When Pd replacing Ag (Pd_Ag) in Ag3 P1 S4 (Pmn21) is calculated with r2SCAN, against HSE06's band edges, the donor ionisation energy (EC − ED) is 1.75 eV, the min(ET − EV, EC − ET) for the deepest defect level is 0.95 eV, the acceptor ionisation energy (EA − EV) is 1.29 eV, the classical carrier capture barrier ΔEb is 0.76 eV and the acceptor-related emission peak energy is 0.98 eV. We ran r2SCAN, against HSE06's band edges on Pd replacing Ti (Pd_Ti) in Ca1 O5 Ti2 (Pmmn) and found that its donor ionisation energy (EC − ED) is 3.02 eV, its acceptor ionisation energy (EA − EV) is 3.02 eV and its min(ET − EV, EC − ET) for the deepest defect level is 1.81 eV. We ran r2SCAN, against HSE06's band edges on a vacant Bi site (Va_Bi) in Bi1 O3 Y1 (R3c) and found that its donor ionisation energy (EC − ED) is 3.10 eV and its acceptor ionisation energy (EA − EV) is 1.20 eV. We ran r2SCAN, against HSE06's band edges on interstitial Si in Sm3Cu3Sb4 (I-43d) (remark: 4f levels left out) and found that its donor ionisation energy (EC − ED) is 0.17 eV and its min(ET − EV, EC − ET) for the deepest defect level is 0.17 eV. When O replacing N (O_N) in Al7 N8 Y1 (Cm) is calculated with r2SCAN, against HSE06's band edges, the donor ionisation energy (EC − ED) is 0.64 eV, the min(ET − EV, EC − ET) for the deepest defect level is 0.64 eV, the defect luminescence band maximum is 2.34 eV and the classical carrier capture barrier ΔEb is 0.88 eV. We ran a hydrogen-like model (on r2SCAN's band mass) on an Ag self-interstitial (Ag_i) in Ag3 N1 O3 Se1 (R3c) (remark: a hydrogen-like estimate) and found that its donor ionisation energy (EC − ED) is 0.08 eV and its min(ET − EV, EC − ET) for the deepest defect level is 0.08 eV. We ran r2SCAN, against HSE06's band edges on a Ni interstitial defect (Ni_i) in Al3 La1 O6 (C2/c) and found that its donor ionisation energy (EC − ED) is 1.69 eV and its min(ET − EV, EC − ET) for the deepest defect level is 2.33 eV. We ran r2SCAN, against HSE06's band edges on Mo replacing Hf (Mo_Hf) in ordered Hf0.875Ti0.125O2 (P-1) and found that its donor ionisation energy (EC − ED) is 1.91 eV and its min(ET − EV, EC − ET) for the deepest defect level is 2.18 eV.